{"formula": "Li₄RhH₄", "sg": "I4/m", "case": "r2SCAN structure", "xc": "DFT (PBEsol)", "ballistic conductance per unit area across the (001) plane [×10¹⁵ S/m²]": 0.421, "ballistic conductance per unit area across the (100) plane [×10¹⁵ S/m²]": 0.341, "ballistic conductance per unit area across the (110) plane [×10¹⁵ S/m²]": 0.331, "ballistic conductance per unit area across the (101) plane [×10¹⁵ S/m²]": 0.422, "ballistic conductance per unit area across the (111) plane [×10¹⁵ S/m²]": 0.411}
{"formula": "Zn-doped tetragonal (P42/nmc) Hf₀.₅Zr₀.₅O₂ with Zn on 9.38% of cation sites and compensating vacancies on 4.69% of O sites", "case": "stress-free, one quasi-random Zr15Hf14Zn3O61 cell", "xc": "HSE06 hybrid DFT", "remark": "not checked against measurements; the tetragonal cell is distorted, and is tetragonal only on average", "average ion-clamped dielectric constant ε∞": 4.45}
{"formula": "Co adatom on free-standing O-doped 1H-MoSe₂ monolayer (one upper-face Se replaced by O)", "xc": "HSE06+rVV10 on r2SCAN+rVV10 geometries", "remark": "not checked against measurements; assumes that the spin changes freely", "permeation barrier through the sheet from the upper side, relative to the adsorption site where the atom lands [eV]": 1.92, "activation energy for passing through the sheet from below, starting from the landing site [eV]": 1.57}
{"formula": "monoclinic arsenic triselenide", "case": "boron interstitial", "xc": "HSE06 hybrid DFT", "remark": "a lower state may be missing; this method missed its lab check on levels", "luminescence band width at 300 K for capture of a hole by the defect with charge 0 [eV]": 0.39}